Simulation summary

At the r²SCAN level, BaZn₇O₈ (P3m1, #156) shows a calculated lowest direct bandgap of 1.402 eV.